According to r2SCAN + spin-orbit coupling, B$_{4}$Cl$_{5}$La$_{4}$ in No. 12 (r2SCAN-relaxed structure, b < c < a) has a mean Fermi velocity of 7.28 ×10⁵ m/s. At the r²SCAN level, Cu$_{4}$ScSn in No. 216 (cell and coordinates from the r²SCAN meta-GGA) (remark: the lattice has imaginary phonons at 295 K in one or more functionals) shows a mean Fermi velocity of 4.15 ×10⁵ m/s.